Calculated properties

PBEsol gives CdHgS2 (space group P-4m2) a lattice constant a of 4.151 Å, a lattice constant c of 5.841 Å, a density of 6.223 g/cm³, a mean distance to the nearest neighbour of 2.532 Å, a shortest distance from Cd to its first shell of neighbours of 2.527 Å and a longest distance from Cd to its first shell of neighbours of 2.527 Å.

PBE predicts that Ta₅Ge₃ (space group I4/mcm, #140) (+0.5% axial strain in the [110] direction) has a lattice constant a of 6.677 Å, a lattice constant c of 12.08 Å, a density of 13.84 g/cm³, a mean distance to the nearest neighbour of 2.651 Å, a shortest distance from Ge to its first shell of neighbours of 2.576 Å and a longest distance from Ge to its first shell of neighbours of 3.021 Å. When unstrained Ta5Ge3 (α, tetragonal, I4/mcm) is measured, a = 6.6, c = 12.01 Å.

PBEsol gives In₂AlGaO₆ (space group Cm, #8) a lattice constant a of 12.08 Å, a lattice constant b of 3.168 Å, a lattice constant c of 5.977 Å, a density of 6.176 g/cm³, a mean distance to the nearest neighbour of 1.927 Å and a β of the conventional cell of 96.84 °.

PBEsol predicts that α-zirconium (biaxial ε∥ = -1.2%, (0001) plane) has a lattice constant a of 3.147 Å, a lattice constant c of 5.174 Å, a density of 6.828 g/cm³, a mean distance to the nearest neighbour of 3.147 Å, a shortest distance from Zr to its first shell of neighbours of 3.147 Å and a longest distance from Zr to its first shell of neighbours of 3.161 Å. In experiments on unstrained Zr (P63/mmc), the density is 6490 kg/m³ (343 K). In experiments on unstrained Zr (α, hexagonal, P63/mmc), a = 3.231, c = 5.146 Å.

PBE predicts that Sm2Cr3Ge5 (space group C2/c) has a lattice constant a of 13.95 Å, a lattice constant b of 9.990 Å, a lattice constant c of 5.775 Å and a β of the conventional cell of 114.4 °.

PBE gives Rb₂IrF₆ (space group P-3m1, #164) a lattice constant a of 6.086 Å, a lattice constant c of 4.971 Å, a density of 4.968 g/cm³ and a mean distance to the nearest neighbour of 2.211 Å. When it is measured, a = 5.97, c = 4.79 Å (hexagonal, X-ray powder diffraction).

PBEsol gives ScIn₂GaN₄ (space group Cm, #8) (at 7.5 GPa) a lattice constant a of 12.33 Å, a lattice constant b of 3.376 Å, a lattice constant c of 5.849 Å, a density of 6.176 g/cm³, a mean distance to the nearest neighbour of 2.007 Å and a shortest distance from Sc to its first shell of neighbours of 2.027 Å.

PBEsol gives W₂MoSi₆ (space group C222, #21) (biaxial ε∥ = +1.2%, (100) plane) a lattice constant a of 4.549 Å, a lattice constant b of 8.029 Å, a lattice constant c of 6.673 Å, a density of 8.615 g/cm³, a mean distance to the nearest neighbour of 2.578 Å and a shortest distance from Si to its first shell of neighbours of 2.572 Å.